First-principles data

AlInGa2N2As2 [Pm, no. 6], (001)-plane biaxial strain: +3% / GGA-PBEsol / frequency of the lowest Γ-point optical mode (negative values denote imaginary frequencies): 76.25 cm^-1
Rb2InScS4 [P2/m, no. 10] / MACE-MPA-0 (machine-learned potential) / frequency of the lowest Γ-point optical mode (negative values denote imaginary frequencies): 52.43 cm^-1